[r2SCAN+rVV10] wurtzite Al₀.₇₅Sc₀.₂₅N doped with Zr (6.25% of cation sites), charge-compensated by cation vacancies (2.08% of cation sites), (0001) thin film under +3% biaxial strain, one quasirandom Al₃₂Sc₁₂Zr₃N₄₈ supercell, monodomain state: C33 at fixed internal atomic coordinates = 337 GPa
[r2SCAN+rVV10] Be-doped polar orthorhombic ZrO₂ (Pca2₁) with Be on 3.12% of cation sites and charge-compensating vacancies on 1.56% of O sites, single-domain (001) epitaxial film at -2% in-plane biaxial strain, single Zr₃₁BeO₆₃ SQS, 1 ∥ long axis, 3 ∥ polarization defined relative to the fluorite phase: C33 at fixed internal atomic coordinates = 442 GPa
[r2SCAN+rVV10] wurtzite-type AlN with scandium substituted on 41.7% of the cation sites, (0001) thin film under +1% biaxial strain, one quasirandom Al₂₈Sc₂₀N₄₈ supercell, monodomain state: C33 at fixed internal atomic coordinates = 328 GPa
[r2SCAN+rVV10] Ca-doped polar orthorhombic Hf₀.₅Zr₀.₅O₂ (Pca2₁) with Ca on 3.12% of cation sites and charge-compensating vacancies on 1.56% of O sites, single-domain (001) epitaxial film at -2% in-plane biaxial strain, single Zr₁₆Hf₁₅CaO₆₃ SQS, 1 ∥ long axis, 3 ∥ polarization defined relative to the fluorite phase: C33 at fixed internal atomic coordinates = 448 GPa
[r2SCAN+rVV10] Pca2_1 ZrO₂:Ge with 6.25% Ge on the cation sublattice and 3.12% uncompensated O vacancies on the O sublattice, σ = 0, Zr₃₀Ge₂O₆₂ SQS (one configuration), monodomain, direction 1 = longest axis, direction 3 = +P defined from the fluorite structure: C33 at fixed internal atomic coordinates = 405 GPa
[r2SCAN+rVV10] wurtzite Zn0.67Mg0.33O with Sc on 4.17% of the cation sites and compensating vacancies on 2.08% of the cation sites, stress-free, one quasi-random Zn29Mg16Sc2O48 cell, single domain: C33 at fixed internal atomic coordinates = 275 GPa
[r2SCAN+rVV10] Y-doped polar orthorhombic HfO₂ (Pca2₁) with Y on 6.25% of cation sites and charge-compensating vacancies on 1.56% of O sites, single-domain (001) epitaxial film at -3% in-plane biaxial strain, single Hf₃₀Y₂O₆₃ SQS, 1 ∥ long axis, 3 ∥ polarization defined relative to the fluorite phase: C33 at fixed internal atomic coordinates = 473 GPa
[r2SCAN+rVV10] Gd-doped polar orthorhombic ZrO₂ (Pca2₁) with Gd on 12.5% of cation sites and charge-compensating vacancies on 3.12% of O sites, single-domain (111) epitaxial film at 0% in-plane biaxial strain, single Zr₂₈Gd₄O₆₂ SQS, 1 ∥ long axis, 3 ∥ polarization defined relative to the fluorite phase (remark: a more distorted form of the stress-free polar phase is lower): C33 at fixed internal atomic coordinates = 410 GPa
[r2SCAN+rVV10] polar HfO₂ (Pca2_1, No. 29) with 12.5% Y occupancy of the cation positions, the dopants grouped on adjoining sites and 3.12% of the O positions left empty to compensate, fully relaxed Hf₂₈Y₄O₆₂ supercell, single-domain, x_1 along the long axis and x_3 along P, with P referenced to fluorite: C33 at fixed internal atomic coordinates = 444 GPa
[r2SCAN+rVV10] Yb-doped polar orthorhombic Hf₀.₅Zr₀.₅O₂ (Pca2₁) with Yb on 12.5% of cation sites and charge-compensating vacancies on 3.12% of O sites, σ = 0, Hf₁₄Zr₁₄Yb₄O₆₂ SQS (one configuration), monodomain, direction 1 = longest axis, direction 3 = +P defined from the fluorite structure: C33 at fixed internal atomic coordinates = 428 GPa
[r2SCAN+rVV10] Lu-doped polar orthorhombic ZrO₂ (Pca2₁) with Lu on 12.5% of cation sites and charge-compensating vacancies on 3.12% of O sites, σ = 0, Zr₂₈Lu₄O₆₂ SQS (one configuration), monodomain, direction 1 = longest axis, direction 3 = +P defined from the fluorite structure: C33 at fixed internal atomic coordinates = 419 GPa
[r2SCAN+rVV10] polar orthorhombic (Pca21) Hf0.5Zr0.5O2 with La on 18.8% of the cation sites and compensating vacancies on 4.69% of the O sites, stress-free, one quasi-random Hf13Zr13La6O61 cell, single domain, axis 1 the long one and 3 along the polarization as counted from fluorite (remark: the polar phase is strongly distorted): C33 at fixed internal atomic coordinates = 393 GPa
[r2SCAN+rVV10] Gd-doped polar orthorhombic Hf₀.₅Zr₀.₅O₂ (Pca2₁) with Gd on 6.25% of cation sites and charge-compensating vacancies on 1.56% of O sites, single-domain (001) epitaxial film at -3% in-plane biaxial strain, single Hf₁₅Zr₁₅Gd₂O₆₃ SQS, 1 ∥ long axis, 3 ∥ polarization defined relative to the fluorite phase: C33 at fixed internal atomic coordinates = 454 GPa
[r2SCAN+rVV10] Y–Si co-doped polar o-phase ZrO₂ (Pca2_1) with Y on 6.25% and Si on 3.12% of cation sites, compensated by vacancies on 1.56% of O sites, σ = 0, Zr₂₉Y₂SiO₆₃ SQS (one configuration), monodomain, direction 1 = longest axis, direction 3 = +P defined from the fluorite structure: C33 at fixed internal atomic coordinates = 426 GPa
[r2SCAN+rVV10] HfO₂ in the polar orthorhombic Pca2_1 structure with Mo replacing 12.5% of the cations and 6.25% of the cation sites left empty for charge compensation, σ = 0, Hf₂₆Mo₄O₆₄ SQS (one configuration), monodomain, direction 1 = longest axis, direction 3 = +P defined from the fluorite structure: C33 at fixed internal atomic coordinates = 439 GPa
[r2SCAN+rVV10] ZrO₂ in the polar orthorhombic Pca2_1 structure with Mo replacing 12.5% of the cations and 6.25% of the cation sites left empty for charge compensation, σ = 0, Zr₂₆Mo₄O₆₄ SQS (one configuration), monodomain, direction 1 = longest axis, direction 3 = +P defined from the fluorite structure: C33 at fixed internal atomic coordinates = 418 GPa
[r2SCAN+rVV10] polar orthorhombic (Pca21) Hf0.5Zr0.5O2 with W on 12.5% of the cation sites and compensating vacancies on 6.25% of the cation sites, stress-free, one quasi-random Zr14Hf12W4O64 cell, single domain, axis 1 the long one and 3 along the polarization as counted from fluorite (remark: the polar phase is strongly distorted): C33 at fixed internal atomic coordinates = 426 GPa
[r2SCAN+rVV10] polar orthorhombic (Pca21) ZrO2 with Y on 9.38% of the cation sites and V on 9.38% of the cation sites, stress-free, one quasi-random Zr26Y3V3O64 cell, single domain, axis 1 the long one and 3 along the polarization as counted from fluorite (remark: the polar phase is strongly distorted): C33 at fixed internal atomic coordinates = 425 GPa
[r2SCAN+rVV10] Gd-doped polar orthorhombic ZrO₂ (Pca2₁) with Gd on 6.25% of cation sites and charge-compensating vacancies on 1.56% of O sites, single-domain (111) epitaxial film at +2% in-plane biaxial strain, single Zr₃₀Gd₂O₆₃ SQS, 1 ∥ long axis, 3 ∥ polarization defined relative to the fluorite phase: C33 at fixed internal atomic coordinates = 407 GPa
[r2SCAN+rVV10] Ca-Si co-doped wurtzite AlN with 16.7% Ca and 16.7% Si on the cation sites, (0001) thin film under -3% biaxial strain, one quasirandom Al₃₂Ca₈Si₈N₄₈ supercell, monodomain state: C33 at fixed internal atomic coordinates = 478 GPa
[r2SCAN+rVV10] Mg-Ti co-doped wurtzite Al₀.₆₇Sc₀.₃₃N with 8.33% Mg and 8.33% Ti on the cation sites, zero stress, one Al₂₄Sc₁₆Ti₄Mg₄N₄₈ special quasirandom structure (SQS), single-domain: C33 at fixed internal atomic coordinates = 332 GPa
[r2SCAN+rVV10] La- and P-codoped o-Hf₀.₅Zr₀.₅O₂ (Pca2₁), La at 6.25% and P at 6.25% of the cation sublattice, σ = 0, Hf₁₄Zr₁₄La₂P₂O₆₄ SQS (one configuration), monodomain, direction 1 = longest axis, direction 3 = +P defined from the fluorite structure (remark: the polar phase is strongly distorted; a more distorted form of the stress-free polar phase is lower): C33 at fixed internal atomic coordinates = 445 GPa
[r2SCAN+rVV10] polar orthorhombic (Pca21) ZrO2 with Sc on 18.8% of the cation sites and compensating vacancies on 4.69% of the O sites, stress-free, one quasi-random Zr26Sc6O61 cell, single domain, axis 1 the long one and 3 along the polarization as counted from fluorite (remark: a more distorted form of the stress-free polar phase is lower): C33 at fixed internal atomic coordinates = 427 GPa
[r2SCAN+rVV10] La-doped polar orthorhombic Hf₀.₇₅Zr₀.₂₅O₂ (Pca2₁) with La on 12.5% of cation sites and charge-compensating vacancies on 3.12% of O sites, σ = 0, Hf₂₁Zr₇La₄O₆₂ SQS (one configuration), monodomain, direction 1 = longest axis, direction 3 = +P defined from the fluorite structure: C33 at fixed internal atomic coordinates = 418 GPa
[r2SCAN+rVV10] wurtzite-type Al₀.₆₇Sc₀.₃₃N with boron substituted on 8.33% of the cation sites, (0001) thin film under +3% biaxial strain, one quasirandom Al₂₈Sc₁₆B₄N₄₈ supercell, monodomain state: C33 at fixed internal atomic coordinates = 344 GPa
[r2SCAN+rVV10] Gd-doped polar orthorhombic HfO₂ (Pca2₁) with Gd on 12.5% of cation sites and charge-compensating vacancies on 3.12% of O sites, single-domain (111) epitaxial film at +2% in-plane biaxial strain, single Hf₂₈Gd₄O₆₂ SQS, 1 ∥ long axis, 3 ∥ polarization defined relative to the fluorite phase: C33 at fixed internal atomic coordinates = 416 GPa
[r2SCAN+rVV10] polar orthorhombic Hf₀.₅Zr₀.₅O₂ (space group 29) with a cation-site Ti fraction of 6.25%, single-domain (001) epitaxial film at -3% in-plane biaxial strain, single Hf₁₅Zr₁₅Ti₂O₆₄ SQS, 1 ∥ long axis, 3 ∥ polarization defined relative to the fluorite phase: C33 at fixed internal atomic coordinates = 457 GPa
[r2SCAN+rVV10] polar orthorhombic (Pca21) Hf0.5Zr0.5O2 with La on 12.5% of the cation sites, Si on 6.25% of the cation sites and compensating vacancies on 3.12% of the O sites, stress-free, one quasi-random Hf13Zr13La4Si2O62 cell, single domain, axis 1 the long one and 3 along the polarization as counted from fluorite: C33 at fixed internal atomic coordinates = 414 GPa
[r2SCAN+rVV10] Sc-doped polar orthorhombic HfO₂ (Pca2₁) with Sc on 6.25% of cation sites and charge-compensating vacancies on 1.56% of O sites, single-domain (111) epitaxial film at +3% in-plane biaxial strain, single Hf₃₀Sc₂O₆₃ SQS, 1 ∥ long axis, 3 ∥ polarization defined relative to the fluorite phase: C33 at fixed internal atomic coordinates = 428 GPa
[r2SCAN+rVV10] wurtzite-type GaN with antimony substituted on 33.3% of the cation sites, zero stress, one Ga₃₂Sb₁₆N₄₈ special quasirandom structure (SQS), single-domain: C33 at fixed internal atomic coordinates = 321 GPa
[r2SCAN+rVV10] polar orthorhombic (Pca21) HfO2 with Y on 12.5% of the cation sites, Si on 6.25% of the cation sites and compensating vacancies on 3.12% of the O sites, stress-free, one quasi-random Hf26Y4Si2O62 cell, single domain, axis 1 the long one and 3 along the polarization as counted from fluorite (remark: the polar phase is strongly distorted): C33 at fixed internal atomic coordinates = 438 GPa
[r2SCAN+rVV10] Sb-doped polar orthorhombic ZrO₂ (Pca2₁) with Sb on 12.5% of cation sites and charge-compensating vacancies on 3.12% of O sites, σ = 0, Zr₂₈Sb₄O₆₂ SQS (one configuration), monodomain, direction 1 = longest axis, direction 3 = +P defined from the fluorite structure: C33 at fixed internal atomic coordinates = 397 GPa